Simulation summary

DFT (PBEsol) gives Mo3 Nb4 Pt1 (Pmmm) a density of states N(E) averaged over approximately EF ± 0.4 eV of 0.724 states/eV per atom.
DFT (PBEsol) gives Ba2MgWO6 (Fm-3m) (on the lattice of Ba2CdWO6) a total (electronic + ionic) dielectric constant of 43.2. Experimentally, unstrained Ba2MgWO6 (perovskite, Fm-3m) has a static permittivity of 20 (ceramic, microwave frequency).